DFT results

Calculations on a vacancy–beryllium defect pair (V_N–Be_B) in h-boron nitride (S = 1/2 center of roughly Cs symmetry in charge state +1, lattice constants from experiment) with HSE06 (remark: this charge is never the stable one) yield a net spin on all the B atoms of 0.80 electrons, a net spin on all the Be atoms of 0.06 electrons and a net spin on all the N atoms of 0.14 electrons.